{"compound": "c-boron arsenide", "system": "Nᵢ, charge +1", "method": "DFT-PBEsol", "remark": "from a small supercell, whose images affect the defect strongly; rough, as an atom is too loosely held to be harmonic; rough, as its distortion may be an artifact of one k-point", "stretching force constant between N and B (the nearest B) [eV/Å²]": 34.6, "stretching force constant between N and As (the 2 nearest As) [eV/Å²]": 10.9}